Computed values

r²SCAN+rVV10 predicts that CdGaSbS (R3m, no. 160) has a calculated density of 5.21 g/cm^3, an energy above the convex hull of competing phases of 14 meV per atom and a cohesive energy of 3.04 eV atom⁻¹.